When AlCd2In3O8 [#166] (+3.6% biaxial strain in the (0001) plane) is calculated with GGA-PBE, the relative change in the (0001) interplanar spacing is -2.771 %.
We ran GGA-PBE on AlB2-type VB2 [P6/mmm] and found that its resistivity–mean free path product in the basal plane is 7.776 10⁻¹⁶ Ω m² and its c-axis resistivity scaling figure of merit (ρ_0λ) is 6.292 10⁻¹⁶ Ω m².